Computed values

Calculations on an isolated neutral As–La atom pair (lowest electronic state found, positive if the La end is positive) with scalar-relativistic r²SCAN yield a dipole moment with the atoms 2.2 Å apart of 6.68 D.

Calculations on gaseous Al(CF3)3 (name: tris(trifluoromethyl)aluminium) with ωB97M-V without VV10//ωB97X-D3(BJ) yield a μ$_{tot}$ of 0.06 D.

With PBE0-D3(BJ), we obtain for gaseous TeHMe a dipole moment of the molecule, μ of 1.20 D, an E(HOMO) of -6.10 eV, a theoretical E$_{gap}$ (HOMO-LUMO) of 5.28 eV, a zero point energy of 112.7 kJ mol⁻¹, a standard absolute molar entropy, 298 K of 279 J/(mol K) and a strongest IR band position (harmonic) of 2151 cm^-1.

With ωB97M-V without VV10//ωB97X-D3(BJ), we obtain for gaseous SnMe2F (name: fluorodimethyltin) a μ$_{tot}$ of 3.14 D.

With ωB97X-D3(BJ), we obtain for gaseous Nb(NH2NH)Br4 a μ$_{tot}$ of 6.96 D.

Calculations on gaseous SnHBr3 with PBE0-D3(BJ) yield a dipole moment of the molecule, μ of 1.54 D, an E(HOMO) of -8.66 eV, a theoretical E$_{gap}$ (HOMO-LUMO) of 6.06 eV, a zero point energy of 24.4 kJ mol⁻¹, a standard absolute molar entropy, 298 K of 373 J/(mol K) and a strongest IR band position (harmonic) of 543 cm^-1.

With ωB97M-V without VV10//ωB97X-D3(BJ), we obtain for gaseous AlH2(iBu) (name: dihydrido(isobutyl)aluminium) a μ$_{tot}$ of 1.02 D.

With ωB97M-V without VV10//ωB97X-D3(BJ), we obtain for gaseous BOCl2 (name: dichlorooxoboron) a μ$_{tot}$ of 0.61 D.

With ωB97M-V without VV10//ωB97X-D3(BJ), we obtain for gaseous Ti(OiPr) (name: isopropoxotitanium) (remark: a ground state's spin is unsure) a μ$_{tot}$ of 0.78 D.

Calculations on an isolated neutral Ca–Au atom pair (lowest electronic state found, positive if the Au end is positive) with scalar-relativistic r²SCAN yield a dipole moment with the atoms 0.7 Å apart of -2.92 D, a dipole moment with the atoms 0.8 Å apart of -2.28 D, a dipole moment with the atoms 0.9 Å apart of -2.64 D, a dipole moment with the atoms 1 Å apart of -3.40 D, a dipole moment with the atoms 1.1 Å apart of -4.27 D and a dipole moment with the atoms 1.2 Å apart of -5.03 D.

With ωB97X-D3(BJ), we obtain for gaseous RuH(O)3(OH) (remark: a species has a lower, rearranged form) a μ$_{tot}$ of 0.79 D.

With PBE0-D3(BJ), we obtain for gaseous Ni(dmp)2 (dmp: 3-dimethylaminopropyl) a dipole moment of the molecule, μ of 5.11 D, an E(HOMO) of -4.61 eV, a theoretical E$_{gap}$ (HOMO-LUMO) of 4.25 eV, a zero point energy of 886.9 kJ mol⁻¹, a standard absolute molar entropy, 298 K of 502 J/(mol K) and a strongest IR band position (harmonic) of 3015 cm^-1.

Calculations on gaseous Zn(MeCp) (name: (methylcyclopentadienyl)zinc) with ωB97M-V without VV10//ωB97X-D3(BJ) yield a μ$_{tot}$ of 0.35 D.

Calculations on gaseous RhH2(MeCp) with ωB97X-D3(BJ) yield a μ$_{tot}$ of 2.44 D.

Calculations on gaseous YCp3(NMe3) with PBE0-D3(BJ) yield a dipole moment of the molecule, μ of 3.97 D, an E(HOMO) of -5.34 eV, a theoretical E$_{gap}$ (HOMO-LUMO) of 4.92 eV, a zero point energy of 986.8 kJ mol⁻¹, a standard absolute molar entropy, 298 K of 597 J/(mol K) and a strongest IR band position (harmonic) of 795 cm^-1.

Calculations on gaseous CuCp(PH3) with PBE0-D3(BJ) yield a dipole moment of the molecule, μ of 3.59 D, an E(HOMO) of -5.73 eV, a theoretical E$_{gap}$ (HOMO-LUMO) of 5.16 eV, a zero point energy of 290.3 kJ mol⁻¹, a standard absolute molar entropy, 298 K of 363 J/(mol K) and a strongest IR band position (harmonic) of 1027 cm^-1.

With scalar-relativistic r²SCAN, we obtain for an isolated neutral Ti–Ge atom pair (lowest electronic state found, positive if the Ge end is positive) a dipole moment with the atoms 0.6 Å apart of -2.14 D, a dipole moment with the atoms 0.7 Å apart of -4.45 D, a dipole moment with the atoms 0.8 Å apart of -4.64 D, a dipole moment with the atoms 0.9 Å apart of -5.55 D, a dipole moment with the atoms 1 Å apart of -5.17 D and a dipole moment with the atoms 1.1 Å apart of -4.85 D.

Calculations on gaseous MoO2 with PBE0-D3(BJ) yield a dipole moment of the molecule, μ of 4.49 D, an E(HOMO) of -6.67 eV, a theoretical E$_{gap}$ (HOMO-LUMO) of 3.11 eV, a zero point energy of 13.7 kJ mol⁻¹, a standard absolute molar entropy, 298 K of 276 J/(mol K) and a strongest IR band position (harmonic) of 961 cm^-1.

Calculations on an isolated neutral V–Ta atom pair (lowest electronic state found, positive if the Ta end is positive) with scalar-relativistic r²SCAN yield a dipole moment with the atoms 0.3 Å apart of -0.12 D, a dipole moment with the atoms 0.35 Å apart of 1.30 D, a dipole moment with the atoms 0.4 Å apart of 1.53 D, a dipole moment with the atoms 0.45 Å apart of -1.42 D, a dipole moment with the atoms 0.5 Å apart of -3.41 D and a dipole moment with the atoms 0.6 Å apart of -3.90 D.

Calculations on an isolated neutral He–S atom pair (lowest electronic state found, positive if the S end is positive) with scalar-relativistic r²SCAN yield a dipole moment with the atoms 2 Å apart of -0.50 D, a dipole moment with the atoms 2.2 Å apart of -0.32 D, a dipole moment with the atoms 2.4 Å apart of -0.20 D, a dipole moment with the atoms 2.6 Å apart of -0.13 D and a dipole moment with the atoms 2.8 Å apart of -0.08 D.

Calculations on an isolated neutral He–Lu atom pair (lowest electronic state found, positive if the Lu end is positive) with scalar-relativistic r²SCAN yield a dipole moment with the atoms 1.4 Å apart of -0.26 D, a dipole moment with the atoms 1.5 Å apart of -0.52 D, a dipole moment with the atoms 1.6 Å apart of -0.73 D, a dipole moment with the atoms 1.8 Å apart of -0.98 D, a dipole moment with the atoms 2 Å apart of -1.04 D and a dipole moment with the atoms 2.2 Å apart of -0.97 D.

With ωB97X-D3(BJ), we obtain for gaseous ReHF5 a μ$_{tot}$ of 1.38 D.

With ωB97M-V without VV10//ωB97X-D3(BJ), we obtain for gaseous TiF2(NH3) (name: amminedifluorotitanium) a μ$_{tot}$ of 5.62 D.

Calculations on gaseous C15H30N3S6Sb (SMILES CCN(CC)C(=S)[S][Sb]([S]C(=S)N(CC)CC)[S]C(=S)N(CC)CC) (from the crystal with space group P21/c, 4 formula units per primitive cell, an ordered model of a disordered crystal) with rev-vdW-DF2 yield a total dipole moment μ$_{tot}$ of 3.79 D and an average antimony–sulfur bond length of 2.634 Å.